| Crystal | System | Theory | Remark | Result |
|---|---|---|---|---|
| gaseous Ir(NH2) | name: amidoiridium | CCSD(T)//ωB97X-D3(BJ) | not checked against measurements; spin-contaminated | EA (vertical) 0.95 eV |
| gaseous NiClBr | name: bromochloronickel | r2SCAN-D4//ωB97X-D3(BJ) | not checked against measurements; not a one-electron transition, so may not be a spectrum's first strong band | EA (vertical) 2.62 eV; vertical detachment energy (VDE) of the anion 2.80 eV |
| gaseous ZnFI | name: fluoroiodozinc | PBE0-D3(BJ)//ωB97X-D3(BJ) | not checked against measurements; probably a little low, as the bonds to iodine come out too short | EA (vertical) 0.44 eV; vertical detachment energy (VDE) of the anion 2.28 eV |
| gaseous [GaI3]2 | name: gallium triiodide dimer | B2GP-PLYP-D3(BJ)//ωB97X-D3(BJ) | not checked against measurements; probably a little low, as the bonds to iodine come out too short | EA (vertical) 1.63 eV; vertical detachment energy of the rearranged anion 4.22 eV |
| gaseous IrCl | name: iridium monochloride | PBE0-D3(BJ)//ωB97X-D3(BJ) | not checked against measurements; includes a large, rough spin-orbit shift | EA (vertical) 1.67 eV |
| gaseous Ir(CO) | name: carbonyliridium | CCSD(T)//ωB97X-D3(BJ) | not checked against measurements; includes a large, rough spin-orbit shift | EA (vertical) 1.31 eV; AEA 1.44 eV; vertical detachment energy (VDE) of the anion 1.48 eV |
| gaseous VO2Cl | name: chlorodioxovanadium | r2SCAN-D4//ωB97X-D3(BJ) | not checked against measurements | EA (vertical) 2.52 eV; AEA 2.88 eV |
| gaseous RhI(CO)2 | name: dicarbonyliodorhodium | ωB97M-V//ωB97X-D3(BJ) | not checked against measurements; probably a little low, as the bonds to iodine come out too short | EA (vertical) 1.85 eV; vertical detachment energy (VDE) of the anion 2.82 eV |
| gaseous InFI2 | name: fluorodiiodoindium | r2SCAN-D4//ωB97X-D3(BJ) | not checked against measurements; probably a little low, as the bonds to iodine come out too short | EA (vertical) 1.27 eV; vertical detachment energy (VDE) of the anion 3.19 eV |
| gaseous CoI(CO)3 | name: tricarbonyliodocobalt | B2GP-PLYP-D3(BJ)//ωB97X-D3(BJ) | not checked against measurements; the double hybrid and the other functionals disagree; a ground state's spin is unsure; spin-contaminated; probably a little low, as the bonds to iodine come out too short | EA (vertical) 0.56 eV |
| gaseous Zr(NH2) | name: amidozirconium | B2GP-PLYP-D3(BJ)//ωB97X-D3(BJ) | not checked against measurements; a ground state's spin is unsure; spin-contaminated; not a one-electron transition, so may not be a spectrum's first strong band | EA (vertical) 0.33 eV |
| gaseous [CuI]2 | name: copper monoiodide dimer | r2SCAN-D4//ωB97X-D3(BJ) | not checked against measurements; probably a little low, as the bonds to iodine come out too short | EA (vertical) 0.88 eV; vertical detachment energy of the rearranged anion 2.43 eV |
| gaseous GeCl2I2 | name: dichlorodiiodogermane | CCSD(T)//ωB97X-D3(BJ) | not checked against measurements; probably a little low, as the bonds to iodine come out too short | EA (vertical) 1.27 eV; vertical detachment energy (VDE) of the anion 3.18 eV |
| gaseous CrI | name: chromium monoiodide | ωB97M-V//ωB97X-D3(BJ) | not checked against measurements; probably a little low, as the bonds to iodine come out too short | EA (vertical) 1.15 eV |
| gaseous W(CO)(N2) | name: carbonyl(dinitrogen)tungsten | PBE0-D3(BJ)//ωB97X-D3(BJ) | not checked against measurements; a ground state's spin is unsure; an electronic state is unsure; lacks the spin-orbit correction; not a one-electron transition, so may not be a spectrum's first strong band | EA (vertical) 1.14 eV |
| gaseous SnI2 | name: tin diiodide | PBE0-D3(BJ)//ωB97X-D3(BJ) | not checked against measurements; probably a little low, as the bonds to iodine come out too short | EA (vertical) 1.63 eV; vertical detachment energy (VDE) of the anion 1.90 eV |
| gaseous Ta(NH2) | name: amidotantalum | B2GP-PLYP-D3(BJ)//ωB97X-D3(BJ) | not checked against measurements; spin-contaminated | EA (vertical) 0.09 eV; AEA 0.13 eV; vertical detachment energy (VDE) of the anion 0.20 eV |
| gaseous Si(SiH3)F | name: fluoro(silyl)silicon | B2GP-PLYP-D3(BJ)//ωB97X-D3(BJ) | not checked against measurements | EA (vertical) 1.09 eV; AEA 1.26 eV; vertical detachment energy (VDE) of the anion 1.42 eV |
| gaseous Ni(NMe2) | name: (dimethylamido)nickel | ωB97M-V//ωB97X-D3(BJ) | not checked against measurements | EA (vertical) 0.65 eV |
| gaseous VO2 | name: vanadium dioxide | PBE0-D3(BJ)//ωB97X-D3(BJ) | not checked against measurements; not a one-electron transition, so may not be a spectrum's first strong band | EA (vertical) 1.91 eV; vertical detachment energy (VDE) of the anion 2.06 eV |
| gaseous YI | name: yttrium monoiodide | CCSD(T)//ωB97X-D3(BJ) | not checked against measurements; probably a little low, as the bonds to iodine come out too short | EA (vertical) 0.60 eV; vertical detachment energy (VDE) of the anion 0.80 eV |
| gaseous CuF | name: copper monofluoride | B2GP-PLYP-D3(BJ)//ωB97X-D3(BJ) | not checked against measurements | EA (vertical) 1.25 eV; AEA 1.25 eV; vertical detachment energy (VDE) of the anion 1.37 eV |
| gaseous Si(SiH3)2 | name: bis(silyl)silicon | PBE0-D3(BJ)//ωB97X-D3(BJ) | not checked against measurements | EA (vertical) 1.88 eV; AEA 2.17 eV; vertical detachment energy (VDE) of the anion 2.32 eV |
| gaseous BaI2 | name: barium diiodide | ωB97M-V//ωB97X-D3(BJ) | not checked against measurements; probably a little low, as the bonds to iodine come out too short | EA (vertical) 0.93 eV; vertical detachment energy (VDE) of the anion 1.05 eV |